First-principles data

Crystal	Space group	Case	Method	Result	measured
dolomite-type CaB₂SnO₆	-	-	r2SCAN0	calculated widest DOS gap near the Fermi level E_F 7.101 eV; calculated gap between the highest occupied and lowest unoccupied levels 7.101 eV	-
orthorhombic cadmium diphosphide	-	-	DFT-LDA	calculated widest DOS gap near the Fermi level E_F 1.311 eV; calculated gap between the highest occupied and lowest unoccupied levels 1.311 eV	CdP2 (phase not stated): band gap = 1.93 eV (approximate)
RbCa₂Cl₅	Immm	-	HSE	calculated direct gap E_g,dir 6.149 eV	-
Ca₂ScPd₃As₄	P-4m2	neutral v_As (site 2 of 3), 40-atom cell	r²SCAN	mean outward displacement of first-shell atoms from the defect site 0.002 Å; largest displacement magnitude among host-lattice atoms 0.164 Å	-